First-principles data

tetragonal ZrScS (P4/nmm, #129)
functional: HSE06
theoretical electronic band gap: 0.00 eV

orthorhombic RuTa (Cmmm, #65), (110) surface, slab thickness = 9.0 Å
functional: r2SCAN
theoretical electronic band gap: 0.00 eV

SnGeSb4Te8 (C2/m), sheet, 1 layer
functional: r2SCAN
theoretical electronic band gap: 0.62 eV

cubic Bi3Hg4Ba4K4Sb (P-43m, #215)
functional: HSE06
remark: doubtful: the k-points may have missed a band edge, or a crossing of bands
theoretical electronic band gap: 1.15 eV

CsBH4 (F-43m), (110) surface, 12.8 Å film
functional: r2SCAN
theoretical electronic band gap: 5.77 eV

tetragonal NiRu3Y4 (I4/mmm, #139), (100) surface, slab thickness = 4.7 Å
functional: HISS
theoretical electronic band gap: 0.00 eV

rock-salt SnTe (Fm-3m, #225), (11-20) surface, slab thickness = 13.3 Å
functional: r2SCAN
theoretical electronic band gap: 0.49 eV
experimental value: bulk SnTe (Fm-3m): band gap 0.3 eV (0 K)

tetragonal SnPbSe2 (P4/nmm, #129), (100) surface, slab thickness = 6.5 Å
functional: HSE06
theoretical electronic band gap: 0.63 eV

tetragonal PtFeTi2 (P4/mmm, #123)
functional: mBEEF
theoretical electronic band gap: 0.00 eV

tetragonal PdCoP (P4/nmm, #129), (100) surface, slab thickness = 7.1 Å
functional: LDA
theoretical electronic band gap: 0.00 eV

monoclinic HgTeSe2 (C2/m, #12), freestanding sheet, N = 2 layers
functional: rVV10
theoretical electronic band gap: 0.55 eV

orthorhombic Al3Ti (Fmmm, #69)
functional: PBEsol
theoretical electronic band gap: 0.00 eV
experimental value: Al3Ti (phase not stated): band gap 0 eV (metallic, no gap)

orthorhombic WTiB2 (Pmc2_1, #26), (010) surface, slab thickness = 13.4 Å
functional: HSE06
theoretical electronic band gap: 0.00 eV

KIrS2 (P-3m1), (11-20) surface, 14.7 Å film
functional: HSE12+SOC
theoretical electronic band gap: 1.81 eV

MgHfZrPd (P4mm), (110) surface, 13.8 Å film
functional: HISS
theoretical electronic band gap: 0.00 eV

NbRb2O3F, thin film exposing the (100) face, around 10 angstroms thick, outermost rubidium swapped out for potassium
functional: HSEsol
theoretical electronic band gap: 2.05 eV

Au2AgZn4 (R-3m), (0001) surface, 20.7 Å film
functional: HSE06
theoretical electronic band gap: 0.00 eV

monoclinic ScY5N6 (C2/m, #12), (010) surface, slab thickness = 5.1 Å
functional: HSE06
remark: doubtful: the k-mesh, or the interpolation on it, may be too coarse
theoretical electronic band gap: 0.15 eV

BeGeN2, (110) film, about 7 Å thick (on the ordered crystal's own axes), with Mg for the outermost Be
functional: r2SCAN
theoretical electronic band gap: 1.72 eV

MgZr3Pt2PdIn2 (Amm2), (010) surface, 6.5 Å film
functional: HSE06
theoretical electronic band gap: 0.00 eV

monoclinic Al2GaCa2 (C2/m, #12)
functional: HSE03
theoretical electronic band gap: 0.00 eV

orthorhombic Pt2Ge (Pnma, #62)
functional: r2SCAN
theoretical electronic band gap: 0.00 eV

monoclinic TiNb2Se6 (C2/m, #12), freestanding sheet, N = 2 layers
functional: HSE06+D3(BJ)
theoretical electronic band gap: 0.00 eV

monoclinic Au5Ta (C2/m, #12), (110) surface, slab thickness = 5.6 Å
functional: HSE06
theoretical electronic band gap: 0.00 eV